Crystal  Space group  Theory  net magnetization [μB per atom]
KCuHfS3  #63  r2SCAN+rVV10  0.0
InSn2Br5  #140  r2SCAN+rVV10  0.0
CaAcSnH  #129  r2SCAN+rVV10  0.0
HfTiCCl2  P-3m1  r2SCAN+rVV10  0.0